Calculated properties

Crystal; Symmetry; Method; Mean distance from S to its 4 nearest neighbours [Å]
orthorhombic Pb2SO; Pmc21; rVV10; 2.882
monoclinic Li2H2SO5; P21; GGA-PBEsol; 1.489